Computed values

- α-quartz SiO₂(0001) (9.7 geminal Si–OH per nm²) modified with HCl at 4.2 nm⁻², recoil ejection of H2O from the surface, individual trajectory after a 7.016 eV surface-normal kick toward the vacuum on H₂O as a whole, linked to the slab by 1 O–Si bond, its O located 3.30 Å below the uppermost atom, 1.44 nm² cell at 0 K: r2SCAN molecular dynamics (remark: may be off, as the trajectory didn't conserve energy well) largest displacement in the slab (as the H2O comes clear) 2.61 Å
- GaAs(110) with a single OH on each outermost Ga and a single H on each outermost As, recoil ejection of AsH from the surface, 1.35 nm² cell, 0 K, one simulation of a 8.669 eV kick along the outward normal to the whole AsH unit, which is anchored by 3 As-Ga bonds and whose As sits 2.08 Å below the top atom: r2SCAN molecular dynamics largest displacement in the slab (as the AsH comes clear) 0.89 Å
- (101̄0) facet of β-Si₃N₄, bare before replacement of 2 N by 3 O at 3.0 nm⁻², recoil ejection of SiO3 from the surface, single trajectory, E_recoil = 27.13 eV, SiO₃ with its bridging ligands kicked collectively along the outward normal, 1 Si–N + 3 O–Si bonds to the surface, Si depth 1.04 Å below the top atom, cell area 1.32 nm², 0 K: r2SCAN molecular dynamics largest displacement in the slab (as the SiO3 comes clear) 0.87 Å
- Si₀.₅Ge₀.₅(100)-(2 × 1) with singly H-capped dimer atoms and 4.9 × 10¹⁴ cm⁻² of H replaced by Cl, recoil ejection of GeCl from the surface, Ge at z_top − 2.06 Å (z_top = highest atom), GeCl kicked as one unit along the outward normal, bonded to the surface via 2 Ge-Ge and 1 Ge-Si, A = 1.22 nm², T = 0 K, 7.038 eV recoil, single trajectory: r2SCAN molecular dynamics largest displacement in the slab (as the GeCl comes clear) 1.22 Å